1. HfO₂ with the monoclinic P21/c crystal structure, lattice-matched to the polar phase's (101) plane under 0% biaxial strain, in its own preferred orientation by energy: LDA (remark: not checked against measurements; the monoclinic phase is strongly distorted) mean optical permittivity 4.95